Compound, Symmetry, Case, Method, Average distance from Sn to its 6 nearest neighbors [Å]
BaSrZrSnO6, Pmm2, 2 + 2 superlattice, DFT-PBE, 2.083